Calculated properties

c-indium sesquioxide, Se<sub>O</sub> center, charge +1, spin 1/2, about C1 symmetry, nucleus: In with 6 O at 2.12 to 2.25 Å, 3.51 Å from the atom with the most spin; HSE06 (remark: this charge is never the stable one; the isotropic part lacks core polarization); isotropic ¹¹⁵In hyperfine coupling a -53.4 MHz; axial ¹¹⁵In hyperfine coupling b (A∥ = a + 2b) -1.17 MHz